Calculated properties

We ran DFT-LDA on ScCl₂Br [C2/m] and found that its mean atomic volume is 25.1 Å³ per atom.
We ran vdW-DF on In₂Al₃P₃S₃ [Pmm2] and found that its mean atomic volume is 24.8 Å³ per atom.
We ran vdW-DF-C09 on Ca2HfO4 [Pbam] and found that its mean atomic volume is 13.0 Å³ per atom.
When orthorhombic Ti₃Sn is calculated with DFT (PBEsol), the mean atomic volume is 17.3 Å³ per atom.
When Ta2W4Mo [Cm] is calculated with r2SCAN meta-GGA, the mean atomic volume is 16.3 Å³ per atom.
When Ni₂CuAg₅Al₂ [Pm] is calculated with EAM (force field), the mean atomic volume is 15.5 Å³ per atom.
When Y2PdCuAl4 [Amm2] is calculated with r2SCAN meta-GGA, the mean atomic volume is 18.5 Å³ per atom.
We ran r2SCAN meta-GGA on AlGeP [P3m1] and found that its mean atomic volume is 21.3 Å³ per atom.